First-principles data

SiMe3Cl adsorbed on amorphous Al2O3 with 7.2 OH per nm², coverage 0.90 per nm², reacted: split into SiC3H9 (on O) and Cl (unbound), 1 Si-Cl bond opened; HSE06-D3//r²SCAN+rVV10 (remark: not checked against measurements; one small patch, and a learned potential made the glass; the surface is metastable, as it has a lower form; other products may be lower); reactive adsorption energy from the gas (negative if exothermic) -1.70 eV
CF₂ adsorbed on F-terminated Si(100)-(2×1) with one F per dimer atom, coverage 0.85 per nm², reacted: its C on 2 Si, inserted into a surface bond, and in the surface 1 Si-Si bond opened; rev-vdW-DF2//r²SCAN+rVV10 (remark: not checked against measurements; other products may be lower); reactive adsorption energy from the gas (negative if exothermic) -2.47 eV
clean Si-Co-Si trilayer-terminated CoSi₂(111) with adsorbed O₃, coverage 0.91 per nm², reacted: split into 2 × O (on Si) and O (on Co and Si), 2 O-O bonds opened; r²SCAN+rVV10 (remark: not checked against measurements; other products may be lower); reactive adsorption energy from the gas (negative if exothermic) -11.93 eV
CF adsorbed on bare TiN(100), coverage 0.86 per nm², reacted: split into C (on N and Ti) and F (on Ti), 1 C-F bond opened; rev-vdW-DF2 (remark: the same calculation in r2SCAN+rVV10 missed its lab check; other products may be lower); reactive adsorption energy from the gas (negative if exothermic) -4.83 eV
Hf(MeCp)2Me(OMe) adsorbed on bare Cu2O(111), coverage 0.81 per nm², reacted: split into HfC13H17O (on O) and CH3 (on Cu), 1 Hf-C bond opened; rev-vdW-DF2//r²SCAN+rVV10 (remark: not checked against measurements; other products may be lower); reactive adsorption energy from the gas (negative if exothermic) -2.24 eV
acetic acid adsorbed on bare monoclinic HfO2(001), coverage 0.95 per nm², reacted: split into C2H3O (on Hf and O) and OH (on Hf), 1 C-O bond opened; ωB97M-V//r²SCAN+rVV10 (remark: the surface is metastable, as it has a lower form; other products may be lower); reactive adsorption energy from the gas (negative if exothermic) -3.80 eV
SiH₂I₂ on wurtzite-type ZnO(101̄0) bearing 3.0 singly coordinated OH, 3.0 bridging OH and 3.0 molecular H₂O per nm², coverage 0.75 per nm², reacted: split into SiOH3I (with OH from the surface, unbound) and I (on Zn), 1 I-Si bond opened; RPBE-D3//r²SCAN+rVV10 (remark: not checked against measurements; other products may be lower); reactive adsorption energy from the gas (negative if exothermic) -1.74 eV
H₂S on unpassivated RuAl(110), coverage 1.00 per nm², reacted: split into S (on Al and Ru) and 2 × H (on Ru), 2 S-H bonds opened; RPBE (remark: the same calculation in r2SCAN+rVV10 missed its lab check; other products may be lower); reactive adsorption energy from the gas (negative if exothermic) -2.78 eV
SiCl4 adsorbed on bare IrO2(110), coverage 0.83 per nm², reacted: split into SiCl3 (on Ir and O) and Cl (on Ir), 1 Si-Cl bond opened; rev-vdW-DF2 (remark: the same calculation in r2SCAN+rVV10 missed its lab check; the thin slab distorts; other products may be lower); reactive adsorption energy from the gas (negative if exothermic) -3.51 eV
HF on the clean (112̄0) surface of 4H-polytype SiC, coverage 0.93 per nm², reacted: split into F (on Si) and H (on C), 1 F-H bond opened; ωB97M-V//r²SCAN+rVV10 (remark: the same calculation in r2SCAN+rVV10 missed its lab check); reactive adsorption energy from the gas (negative if exothermic) -3.90 eV
TiBr₄ adsorbed on Ru(0001)-(2×2)-O with 0.25 ML O in hcp hollows, coverage 0.99 per nm², reacted: split into TiBr3 (on O and Ru) and Br (on Ru), 1 Br-Ti bond opened; vdW-DF2 (remark: not checked against measurements; other products may be lower); reactive adsorption energy from the gas (negative if exothermic) -1.98 eV
Al(NMe2)3 adsorbed on α-quartz SiO2(0001) with 9.7 geminal silanols per nm², coverage 0.70 per nm², reacted: AlC6H20N3 (with H2 from the surface, on O); HSE06-D3//r²SCAN+rVV10 (remark: the same calculation in r2SCAN+rVV10 missed its lab check; counts from the monomer, though the vapour can be largely dimers; other products may be lower); reactive adsorption energy from the gas (negative if exothermic) -2.45 eV
Mo(NMe2)4 adsorbed on bare θ-TaN(0001), ending in Ta, coverage 1.12 per nm², reacted: split into MoC6H18N3 (on Ta) and C2H6N (on Ta), 1 Mo-N bond opened; vdW-DF2 (remark: the same calculation in r2SCAN+rVV10 missed its lab check; the surface is metastable, as it has a lower form; other products may be lower); reactive adsorption energy from the gas (negative if exothermic) -3.51 eV
MoO2Cl2 adsorbed on bare monoclinic ZrO2(-111), coverage 0.75 per nm², reacted: split into MoO2Cl (on O and Zr) and Cl (on Zr), 1 Mo-Cl bond opened; HSE06-D3//r²SCAN+rVV10 (remark: not checked against measurements; other products may be lower); reactive adsorption energy from the gas (negative if exothermic) -3.24 eV
HfCl₄ adsorbed on germanium (100)-(2×1) with one OH and one H on every dimer, the OH groups lined up on the same side of the row, coverage 0.78 per nm², reacted: split into HfOHCl3 (with OH from the surface, on O) and Cl (on Ge), 1 Hf-Cl bond opened; RPBE-D3//r²SCAN+rVV10 (remark: not checked against measurements; other products may be lower); reactive adsorption energy from the gas (negative if exothermic) -1.49 eV
Si2Cl6 adsorbed on bare amorphous InGaZnO4, coverage 0.86 per nm², reacted: split into Si2Cl5 (on O and Zn) and Cl (on Ga), 1 Si-Cl bond opened; HSE06-D3//r²SCAN+rVV10 (remark: not checked against measurements; one small patch, and a learned potential made the glass; other products may be lower); reactive adsorption energy from the gas (negative if exothermic) -3.58 eV